Calculated properties

free-standing (010) slab of antipolar orthorhombic (Pbca) ZrO$_2$ with 6 cation layers, Miller indices referred to a 10.1 × 5.3 × 5.1 Å cell, NH substituted for O, 2 per 51 Å² surface cell on each side by r2SCAN+rVV10 (remark: not checked against measurements; the bare film is only metastable; sensitive to the arrangement of H) -> IE shift vs. bare film (from bulk E$_v$, avg. of both faces) -1.20 eV
a C vacancy near the interface of SiO2 on 4H-SiC(1-100), 2.0 Å into the 4H-SiC from interface 1, at a site bonded to 4 Si by HSE06 (remark: one site in one model; the defect moves or rebonds away from this site; includes a wider rearrangement of the stack; this method missed its lab check) -> U_eff (q = +1) 0.46 eV
O-vacancy defect close to the Al$_2$O$_3$-on-InP(001) interface (InP termination: In), 1.1 Å into the amorphous Al2O3 from interface 1, the upper cation-terminated (001) face of InP against Al2O3, at a site bonded to 2 Al + 1 In by HSE06 (remark: one site in one model; shallow levels aren't counted; a lower structure may be missing) -> stable charge state q at E$_F$ = E$_V$ (InP) 2 e, q (E$_F$ at InP CBM) 0.00 e
reaction AlH3(N(CH3)3)* → AlH2(N(CH3)3)* + H* on Al/Ir-terminated IrAl(110) precovered with 9.8 F per nm², surface cell area 1.02 nm² by optB88-vdW//rev-vdW-DF2 (remark: the same calculation in rev-vdW-DF2 missed its lab check on clean surfaces' barriers; the layer has a lower arrangement that the search missed; the surface itself rearranges; counts from the reactant's rearranged layer; the top may be too high, as its layer is in a higher form than the reactant's; the search may have missed a lower arrangement of the layer; may include a further rebuilding of the surface) -> apparent activation energy relative to the gas-phase reactant -4.49 eV
hydroxylated (111)-oriented slab of bixbyite In$_2$O$_3$ with 3.4 bridged OH groups per nm², Br atom (bonded to In of the surface; accepting an H bond from O) of reacted HBr (split into Br (on In) and H (on O)), surface coverage 0.56 nm⁻² by HSE06 ΔSCF on r2SCAN+rVV10 geometries (remark: its lab check passed, but had no case like this; other products may be lower) -> Br 3d5/2 binding energy (referenced to the vacuum level of the adsorbate-free surface, calibrated to one measured line) 73.00 eV
ZnO (P63mc) with Be on 1.39% of the Zn sites (5.9×10²⁰ cm⁻³), periodic array of neutral dopants, at the undoped r2SCAN lattice, no spin-orbit coupling by LAK on r2SCAN geometries (remark: not checked against measurements) -> computed band gap E$_g$ of the undoped host 1.463 eV, computed HOMO–LUMO gap of the doped supercell over the sampled k-points 1.487 eV
subsurface S interstitial in Ni-terminated δ-Ni$_2$Si(100), axis convention b < a < c, θ(S) = 1.9 nm⁻², preferred site between 2.15 and 4.3 Å deep by RPBE on rescaled rev-vdW-DF2 geometries (remark: the same calculation in rev-vdW-DF2 missed its lab check on pure metals; a host atom moved far off its site; metastable, as a structure with a displaced host atom lies over 1 eV lower) -> E − E(S on surface) 5.31 eV
SiMe3(OMe) adsorbed on bare monoclinic HfO2(-111), non-dissociative adsorption, θ = 0.76 nm⁻² by ωB97M-V//r2SCAN+rVV10 (remark: not checked against measurements) -> E$_{ads}$ (negative for stable adsorption) -1.48 eV
fluorinated (010)-oriented beta-phase Ga$_2$O$_3$, fluorine areal density 11.6×10¹⁴ cm⁻², ligand transfer F* + AlCl2(CH3) → Cl* + AlFCl(CH3), which hands Cl to a top Ga atom (originally bonded to 3 F and 2 O), 1.37 nm² surface cell by RPBE//r2SCAN+rVV10 (remark: not checked against measurements; the surface is metastable, as it has a lower form) -> most strongly bound state energy found, relative to the isolated reactants -1.47 eV, E(separated products) − E(most strongly bound state found) 1.02 eV
clean Au(111), ordered monolayer of the alcohol C8H18O (R-OH → RO* + ½ H2, R = octyl), 2-molecule cell, 5.49 molecules/nm² by BEEF-vdW on rev-vdW-DF2 geometries (remark: this kind of calculation missed its lab check; such changes were mostly too negative; without the herringbone reconstruction) -> work function change upon coating -0.50 eV
dissociation of SiI$_2$CH$_3$* into SiICH$_3$* and I* on the Si-terminated HfSi(210) surface (lattice parameters b < c < a) by rev-vdW-DF2 (remark: not checked against measurements) -> ΔE$_r$ (each adsorbed species calculated separately) -0.12 eV
a-AlOF, ligand transfer F* + Zn(CH3)2 → CH3* + ZnF(CH3), which hands CH3 to a top Al atom (originally bonded to 4 F and 2 O), 1.39 nm² surface cell by r2SCAN+rVV10 (remark: not checked against measurements; one site of one small amorphous model; the starting site has a lower form) -> most strongly bound state energy found, relative to the isolated reactants -1.01 eV, E(separated products) − E(most strongly bound state found) 2.19 eV
monoclinic (P21/c) ZrO2 with Ba on 6.25% of the cation sites and Ta on 12.5% of the cation sites, stress-free, one quasi-random Zr26Ta4Ba2O64 cell by LDA -> mean static dielectric constant at fixed strain 21.9, lowest principal clamped static permittivity ε^S 17.4, intermediate principal static dielectric constant at constant strain 23.3, largest principal static dielectric constant at fixed strain 24.9
α-cristobalite SiO2(101) with 4.9 single silanols per nm², band of the C-C stretch of CH bonded to two C and Hf (mixed with the bend of CH bonded to two C and Hf; the higher in wavenumber of 2 such; 4 modes per cell) at the reacting site before the step O-Hf(C5H5)2Cl* + H2O → O-Hf(C5H5)2(OH)* + HCl (earlier: HfCp2Cl2 binds at O-H and loses Cl as HCl), 1.6 nm² cell by r2SCAN+rVV10 (remark: such values missed their lab check in r2SCAN+rVV10) -> position of the band's lowest-lying mode in the harmonic approximation 1391 cm^-1, ν̃_harm of the band's highest-wavenumber component 1401 cm^-1
extra yttrium atom in porous organosilicate glass (SiCOH) with a 2:3 methyl-to-Si ratio, q = +1, mean over supercells by HSE06 on r2SCAN geometries (remark: not checked against measurements; the glass is a bond-switching model; a saddle is unconfirmed; a lower path may be missing) -> migration barrier over 10 Å from the lowest-energy site 5.15 eV
transition state for the gas-phase ligand-exchange reaction PtF$_6$ + TiCl$_4$ → PtClF$_5$ + TiCl$_3$F, on the triplet potential energy surface by ωB97X-D3(BJ) -> length of the forming Ti–F bond 1.78 Å, Mayer bond order of the forming Ti-F bond 0.89
tetragonal (P42/nmc) HfO2 with Be on 3.12% of the cation sites and compensating vacancies on 1.56% of the O sites, clamped to the polar phase's (111) plane at 0% biaxial strain, in its own lowest orientation, one quasi-random Hf31BeO63 cell by r2SCAN (remark: not checked against measurements; the tetragonal cell is distorted, and is tetragonal only on average) -> computed band gap E$_g$ (counting any defect levels) 4.82 eV
buckled-dimer Si$_{0.5}$Ge$_{0.5}$(100)p(2×2) surface without adsorbates, N atom (in N2, which has no bond to the surface; bonded to N; one of 2 alike) of reacted N2O (split into N2 (with no bond to the surface) and O (on Si)), surface coverage 0.82 nm⁻² by HSE06 ΔSCF on r2SCAN+rVV10 geometries (remark: one random arrangement of the alloy; other products may be lower; less sure, as electrons probably drifted into a level that the hole pulls down; a charge-transfer final state, so the main line may lie higher) -> N 1s binding energy (referenced to the vacuum level of the adsorbate-free surface, calibrated to one measured line) 406.40 eV
decomposition of HCHO* to HCO* + H* on the (0001) surface of ruthenium precovered with ethylbenzene at 1.3 molecules per square nanometer, 1.59 nm² cell, PhEt: ethylbenzene by rev-vdW-DF2 (remark: this method missed its lab check on clean surfaces' barriers; the clean surface's cell may differ in width) -> change in transition-state energy from the clean surface, with both energies relative to the gas -0.06 eV
Ir(EtCp) adsorbed on Ir(100) by rev-vdW-DF2 -> nearest-neighbor distance from adsorbate Ir to surface Ir 2.60 Å, maximum C–C bond distance in the adsorbate 1.52 Å, r$_{max}$(Ir–C), adsorbate-internal bonds 2.29 Å
aluminum- and titanium-doped Pca2_1 Hf$_{0.5}$Zr$_{0.5}$O$_2$ with the two dopants on 6.25% and 3.12% of the cation sites respectively and 1.56% of the O sites vacant for charge compensation, stress-free, one SQS (Zr$_{15}$Hf$_{14}$Al$_2$TiO$_{63}$), homogeneous switching, polar layers become spacers and spacers become polar by r2SCAN (remark: not checked against measurements) -> ferroelectric switching barrier 31.9 meV per formula unit, E$_{reversed}$ − E$_{initial}$ (dopants fixed in place) 19.0 meV per formula unit, ferroelectric polarization P$_s$ along c, half of the total reversal 2P_s 36.9 μC cm⁻²
the aqueous half-reaction [GeF2(OH)4]²⁻ + 2 H⁺ + 2 e⁻ ⇌ [GeOF2]²⁻ + 3 H2O by LC-ωPBE-D3(BJ)/SMD//B3LYP-D4 with no outer waters (remark: the same calculation in ωB97M-V/SMD missed its lab check; the method's mean absolute error on like measurements is 0.44 V) -> E⁰ vs. standard hydrogen electrode -0.47 V
SiO2 on the polar faces of GaN, N atom (bonded to 1 Si at 1.85 Å and 3 Ga at 1.94 to 2.00 Å; bonded to the added Si; 1.4 Å into the GaN from the interface at the Ga face (0001) of GaN) at a Ga dangling bond (backed by three N) with Si in place of the Ga (charge 0; 0.6 Å into the GaN from the interface at the Ga face (0001) of GaN) in a stack by PBEsol ΔSCF on HSE06 geometries (remark: atoms' shifts narrowly missed their lab check; one small model of the interface) -> E$_B$(N 1s, with defect) − E$_B$(N 1s, same atom without defect) 0.13 eV, initial-state N 1s binding energy shift relative to the same atom in the defect-free structure 0.24 eV, final-state contribution to the N 1s core-level shift relative to the same atom without the defect -0.11 eV
reaction TaI5(g) → TaI5(s) by RPBE//rev-vdW-DF2 (remark: this method missed its lab check, putting depositions too far uphill) -> ΔE$_{rxn}$ (electronic) 0.67 eV, free energy of reaction, ΔG$_r$, at 200 °C and a partial pressure of 1 bar for each gas 1.62 eV, free energy of reaction, ΔG$_r$, at 300 °C and a partial pressure of 1 bar for each gas 1.80 eV, free energy of reaction, ΔG$_r$, at 400 °C and a partial pressure of 1 bar for each gas 1.98 eV